* an O vacancy near the interface of amorphous Al2O3 on amorphous InGa3Zn2O8, 0.7 Å into the amorphous Al2O3 from interface 1, at a site bonded to 3 Al: r2SCAN (remark: one site in one model; one charge is only metastable; a lower structure may be missing; the same calculation in HSE06 missed its lab check) Fermi level above the amorphous InGa3Zn2O8 VBM at which charge states +2 and +1 have equal formation energy 3.58 eV, Fermi level above the amorphous InGa3Zn2O8 VBM at which charge states +2 and 0 have equal formation energy 3.06 eV
* V_O + N near the interface of a-HfO2 on a-InGa3Zn2O8, 2.0 Å into the amorphous HfO2 from interface 1: HISS (remark: one site in one model; one charge is only metastable; includes a wider rearrangement of the stack; the same calculation in HSE06 missed its lab check) Fermi level above the amorphous InGa3Zn2O8 VBM at which charge states +3 and +2 have equal formation energy 3.85 eV, Fermi level above the amorphous InGa3Zn2O8 VBM at which charge states +1 and 0 have equal formation energy 3.82 eV